| formula | case | theory | remark | ionization energy [eV] |
|---|---|---|---|---|
| HfSn2S3Se3 | ultrathin sheet | DFT (LDA) | doubtful | 6.45 |
| Ge4S3Se | ultrathin sheet, keeping the Sn4S3Se lattice | hybrid DFT (HSE06) | - | 5.63 |
| WAsBr | ultrathin sheet, under an in-plane biaxial strain of +2% | DFT (r2SCAN) | doubtful | 6.01 |
| ZrSSe | ultrathin sheet | hybrid DFT (HSE06) | - | 6.42 |
| GeSb2SeTe3 | sheet, +1% biaxial strain in its plane | DFT-PBEsol | doubtful | 4.68 |
| Li3Ga2FeS6 | ultrathin sheet | DFT-PBEsol | not the ground state | 6.29 |
| WPCl | ultrathin sheet | DFT-PBEsol | doubtful | 6.40 |
| germanium(II) selenide | ultrathin sheet | DFT (r2SCAN) | - | 4.33 |
| SnGeSe2 | ultrathin sheet | rev-vdW-DF2 | - | 5.00 |
| GeBi2S2Te2 | ultrathin sheet, +3.2% in-plane uniaxial strain perpendicular to the shortest lattice vector | DFT-PBEsol | doubtful | 5.62 |
| Bi2Br3I3 | ultrathin sheet, +4.8% in-plane uniaxial strain perpendicular to the shortest lattice vector | HSE06@PBE | doubtful | 7.31 |
| LaScGeI2 | ultrathin sheet, keeping the LaYGeI2 lattice | DFT-PBE | doubtful | 4.89 |
| cadmium diiodide | ultrathin sheet, under an in-plane biaxial strain of +2.25% | DFT-PBE | - | 6.54 |
| Hf3SeS5 | ultrathin sheet | DFT-PBEsol | - | 6.12 |
| hafnium(IV) selenide | ultrathin sheet, under an in-plane biaxial strain of +4% | hybrid DFT (HSE06) | - | 6.36 |
| GeSb2S4 | ultrathin sheet | DFT-PBE | doubtful | 6.04 |
| HfZrS4 | ultrathin sheet, uniaxial Δa/a_0 = +3.6% at fixed transverse dimensions, with a the shortest lattice vector | DFT-PBE | - | 6.49 |
| BiSbS3 | sheet | hybrid DFT (HSE06) | doubtful | 6.40 |
| HfPtS2Se2 | ultrathin sheet, under an in-plane biaxial strain of +0.8% | PBE0@PBE | doubtful | 6.68 |
| hafnium(IV) sulfide | ultrathin sheet, uniaxial ε = +2% along the shortest lattice translation | RPBE | - | 6.42 |
| SnSe | sheet | DFT-PBE | - | 4.39 |
| Bi3SbTe6 | sheet, +2.4% uniaxial strain along a shortest lattice vector, other dimensions held | revPBE+D3(BJ) | - | 5.12 |
| Sb4S3Se3 | sheet, -1% biaxial strain in its plane | DFT-PBEsol | doubtful | 5.40 |
| Sc3In2GaSe6Te3 | ultrathin sheet | hybrid DFT (HSE06) | doubtful: the step to a band edge, which was taken from another method's bands, may not hold here | 5.71 |